At the r²SCAN level, an In atom (bonded to 6 O; 2.97 Å from the defect) at interstitial H (charge +1; as a hydroxyl; nearest metals Ga at 2.6 Å, Zn at 2.7 Å, In at 2.7 Å, In at 3.0 Å and In at 3.0 Å) in amorphous InGaZnO4 generated with a cooling rate of 270 K/ps (remark: not checked against measurements; a learned potential made the glass; includes a lasting rearrangement of the glass; without the cell's charged background, about 0.2 eV higher per unit of positive charge; with the core hole its sign may differ) shows an initial-state In 1s core-level shift (CLS) from the mean In binding energy in the defect-free film of 0.31 eV and an initial-state In 1s core-level binding energy shift relative to the same atom in the defect-free structure of -0.03 eV.